At the r2SCAN meta-GGA level, vacancy-assisted Nb migration in Ta2C (tantalum carbide) (P-3m1) (occupying the Ta lattice site, associated with a missing Ta atom) shows a magnetic moment of Nb (at the transition state) of 0 μB, a relaxation volume (at the transition state) of -2.5 Å³ and a shortest Nb-C distance (at the transition state) of 2.13 Å.